DFT results

Within r2SCAN on r2SCAN+rVV10 geometries, one N2 molecule in GeSe2 in the amorphous state (bottleneck geometry for a single cell: centre to nearest atom of the empty glass 2.4 Å, shortest guest–glass separation N···Se 2.90 Å) (remark: not checked against measurements; a learned potential made the glass; the top is approximate, as no saddle converged) is found to have an energy barrier for permeation from the gas phase to the highest saddle point on the most favourable path through the glass of 1.13 eV.
One NH3 molecule in a-SiO_x with x = 1.5 (simulation cell: Si44O66) was studied in rev-vdW-DF2 on r2SCAN+rVV10 geometries (remark: not checked against measurements; the glass is a bond-switching model; for the intact gas, which may also react with the glass; in some cells a lower path may be missing, or the gas only turns or shifts at the saddle, or one of the path's saddles is unconfirmed, so the barrier may be too low), where its median permeation barrier over 5 cells (highest point on the lowest-barrier path through the glass, relative to the free gas) equals 0.68 eV and its diffusion energy barrier ΔE_diff (top of the easiest pathway through the glass, with the lowest-energy site as zero), median value for 5 cells equals 1.35 eV.
One Ne atom in amorphous MgAl2O4 was studied in r2SCAN on r2SCAN+rVV10 geometries (remark: not checked against measurements; a learned potential made the glass), where its median permeation barrier over 5 cells (highest point on the lowest-barrier path through the glass, relative to the free gas) equals 2.53 eV and its diffusion energy barrier ΔE_diff (top of the easiest pathway through the glass, with the lowest-energy site as zero), median value for 5 cells equals 2.13 eV.
One CO molecule in amorphous GeS2 (at one cell's bottleneck, centred 2.46 Å from the nearest atom of the undisturbed glass, closest contact O to S 3.00 Å) was studied in r2SCAN on r2SCAN+rVV10 geometries (remark: not checked against measurements; a learned potential made the glass), where its energy barrier for permeation from the gas phase to the highest saddle point on the most favourable path through the glass equals 0.61 eV and its energy barrier for diffusion along the easiest path through the glass (highest point minus lowest-energy site) equals 0.52 eV.
Within rev-vdW-DF2 on r2SCAN+rVV10 geometries, one He atom in amorphous Ta3N5 (at one cell's bottleneck, in a ring of 4 Ta and 4 N atoms, centred 1.82 Å from the nearest atom of the undisturbed glass, closest contact He to N 2.04 Å) (remark: not checked against measurements; a learned potential made the glass) is found to have an energy barrier for permeation from the gas phase to the highest saddle point on the most favourable path through the glass of 1.79 eV and an energy barrier for diffusion along the easiest path through the glass (highest point minus lowest-energy site) of 1.53 eV.
One CO2 molecule in amorphous TiSi2O6 (at one cell's bottleneck, in a ring of 3 Ti, 3 Si and 6 O atoms, centred 2.28 Å from the nearest atom of the undisturbed glass, closest contact O to O 2.58 Å) was studied in r2SCAN+rVV10 (remark: not checked against measurements; a learned potential made the glass; for the intact gas, which may also react with the glass), where its energy barrier for permeation from the gas phase to the highest saddle point on the most favourable path through the glass equals 0.74 eV, its energy barrier for diffusion along the easiest path through the glass (highest point minus lowest-energy site) equals 1.26 eV and its ZPE-corrected minus uncorrected permeation barrier equals 0.04 eV.
Within r2SCAN+rVV10, one Ar atom in LaAlO3 in the amorphous state (remark: not checked against measurements; a learned potential made the glass; in some cells one of the path's saddles is unconfirmed, so the barrier may be too low) is found to have a median permeation barrier over 5 cells (highest point on the lowest-barrier path through the glass, relative to the free gas) of 3.28 eV and a permeation barrier height ΔE‡ + ΔZPE (highest point of the easiest path through the glass minus the free gas, median of 5 cells) of 3.32 eV.
One H2 molecule in Sc2O3 in the amorphous state (at one cell's bottleneck, in a ring of 4 Sc and 4 O atoms, centred 1.4 Å from the nearest atom of the undisturbed glass, closest contact H to O 1.59 Å) was studied in r2SCAN on r2SCAN+rVV10 geometries (remark: not checked against measurements; a learned potential made the glass; bonds of the glass change; for the intact gas, which may also react with the glass; a lower path may be missing), where its energy barrier for permeation from the gas phase to the highest saddle point on the most favourable path through the glass equals 2.15 eV and its energy barrier for diffusion along the easiest path through the glass (highest point minus lowest-energy site) equals 1.88 eV.
Within r2SCAN on r2SCAN+rVV10 geometries, one H2 molecule in Y2O3 in the amorphous state (at one cell's bottleneck, in a ring of 5 Y and 5 O atoms, centred 1.3 Å from the nearest atom of the undisturbed glass, closest contact H to O 1.81 Å) (remark: not checked against measurements; a learned potential made the glass; bonds of the glass change; for the intact gas, which may also react with the glass) is found to have an energy barrier for permeation from the gas phase to the highest saddle point on the most favourable path through the glass of 1.65 eV and an energy barrier for diffusion along the easiest path through the glass (highest point minus lowest-energy site) of 1.59 eV.
Within rev-vdW-DF2 on r2SCAN+rVV10 geometries, one NH3 molecule in B- and P-doped silica glass with B:P:Si = 3:2:14 (simulated as Si28B6P4O75) (at one cell's bottleneck, in a ring of 9 Si, 1 B, 2 P and 12 O atoms, centred 2.25 Å from the nearest atom of the undisturbed glass, closest contact H to O 2.10 Å) (remark: not checked against measurements; the glass is a bond-switching model; the barrier is only a lower bound for its path; a lower path may be missing) is found to have an energy barrier for permeation from the gas phase to the highest saddle point on the most favourable path through the glass of 0.21 eV and an energy barrier for diffusion along the easiest path through the glass (highest point minus lowest-energy site) of 1.57 eV.
Within rev-vdW-DF2 on r2SCAN+rVV10 geometries, one H2O molecule in Y2Si2O7 in the amorphous state (bottleneck geometry for a single cell: centre to nearest atom of the empty glass 1.81 Å, shortest guest–glass separation H···O 1.35 Å) (remark: not checked against measurements; a learned potential made the glass; bonds of the glass change; for the intact gas, which may also react with the glass; the gas reacts beyond the saddle; a lower path may be missing) is found to have an energy barrier for permeation from the gas phase to the highest saddle point on the most favourable path through the glass of 1.81 eV and an energy barrier for diffusion along the easiest path through the glass (highest point minus lowest-energy site) of 2.66 eV.
Within r2SCAN on r2SCAN+rVV10 geometries, one Ar atom in amorphous AlN (at one cell's bottleneck, in a ring of 6 Al and 6 N atoms, centred 1.68 Å from the nearest atom of the undisturbed glass, closest contact Ar to N 2.36 Å) (remark: not checked against measurements; a learned potential made the glass; bonds of the glass change; a lower path may be missing) is found to have an energy barrier for permeation from the gas phase to the highest saddle point on the most favourable path through the glass of 7.75 eV and an energy barrier for diffusion along the easiest path through the glass (highest point minus lowest-energy site) of 4.10 eV.